compound; symmetry; case; theory; remark; result
Al7 N8 Sc1; Cm, No. 8; silicon incorporated on the scandium sublattice, alloy with ordered site occupancies; r²SCAN with HSE06 band edges + a polaron self-interaction correction; "the host's gap may be too narrow; this method missed its lab check"; "(0/+) thermodynamic transition level above the valence band edge 4.97 eV; (0/+) thermodynamic transition level below the conduction band edge 0.37 eV"
cubic indium monophosphide; F4̄3m, No. 216; phosphorus–indium divacancy, charge -1, spin 1/2, about C3v symmetry, nucleus: P with 4 In at 2.53 to 2.58 Å, 2.53 Å from the atom with the most spin, mean of 3 alike; DD-PBE0 on HSE06 geometries; this charge is never the stable one; net unpaired spin inside the atomic Voronoi polyhedron 0.034 electrons
the gas-phase reaction AlF2 → AlF + F; -; -; PBE0-D3(BJ); -; "R(Al-F_LG) in the reactant, LG = leaving group 1.647 Å; total Wiberg-Mayer bond order to the dissociating ligand 0.69; relaxed force constant of the breaking bond 449 N/m; net Bader charge on the leaving group in the reactant -0.89 e; vertical electronic dissociation energy (unrelaxed fragments) 441 kJ/mol"
gas-phase dissociative electron attachment e⁻ + Al(MeCp)Me → Al(MeCp) + CH3⁻; -; -; B2GP-PLYP-D3(BJ)//ωB97X-D3(BJ); not checked against measurements; thermochemical threshold E_th(0 K) 1.05 eV
gas-phase reaction BiFCl2 → BiCl2 + F; -; -; ωB97M(2)//PBE0-D3(BJ); not checked against measurements; bond dissociation enthalpy at 298 K 402.4 kJ/mol
the gas-phase ion-pair formation e⁻ + B(OiPr) → B⁻ + OiPr⁺ (rearranged) + e⁻; -; -; PBE0-D3(BJ)//ωB97X-D3(BJ); not checked against measurements; thermochemical threshold E_th(0 K) 11.39 eV
elementary step SiCl₃* → SiCl₂* + Cl* on the Si-terminated (210) surface of TiSi (cell with b < c < a); -; -; rev-vdW-DF2; this method missed its lab check; forward barrier E_a,fwd, referenced to the adsorbed reactant 0.12 eV
Ni2Si; Pnma; O trapped at a vacancy of Ni, the lowest of the inequivalent Ni sites, O next to 2 Si and 2 Ni, including the vacancy's formation, O taken from H2O with release of H2, removed Ni referred to the pure element; RPBE on rescaled r²SCAN geometries; not checked against measurements; "solution energy without ZPE correction 2.90 eV; dissolution energy with r2SCAN zero-point correction 2.68 eV"